Simulation summary

Crystal	Space group	Case	Theory	Average volume per atom [Å³ per atom]
Cs₃RhF₆	C2/m	uniaxial strain ε = -2% along [010]	SevenNet-0 (machine-learned potential)	22.1